We ran hybrid DFT (HSE06) on vacant O site near the boundary between non-crystalline HfO<sub>2</sub> and non-crystalline Al<sub>2</sub>O<sub>3</sub> (site with 1 Al and 3 Hf neighbors in amorphous HfO<sub>2</sub>, 0.5 Å away from interface 2) (remark: one site in one model; a metastable level; this method missed its lab check; includes rebonding) and found that its vertical transition level relative to the a-HfO<sub>2</sub> valence band maximum, q = +1 → 0 is 5.01 eV, its lattice relaxation energy following the vertical +1 → 0 transition is 1.64 eV, its vertical transition level relative to the a-HfO<sub>2</sub> valence band maximum, q = 0 → +1 is 1.68 eV, its lattice relaxation energy following the vertical 0 → +1 transition is 1.69 eV and its total mass-weighted displacement, +1/0 is 16.7 amu^½ Å.

When vacant O site near the boundary between non-crystalline HfO<sub>2</sub> and non-crystalline SiO<sub>2</sub> (site with 1 Hf and 1 Si neighbors in amorphous HfO<sub>2</sub>, 0.3 Å away from interface 1) is calculated with hybrid DFT (HSE06) (remark: one site in one model; a metastable level; a lower structure may be missing; this method missed its lab check; includes rebonding), the vertical transition level relative to the a-HfO<sub>2</sub> valence band maximum, q = +1 → +2 is -0.02 eV, the lattice relaxation energy following the vertical +1 → +2 transition is 4.02 eV and the total mass-weighted displacement, +2/+1 is 12.9 amu^½ Å.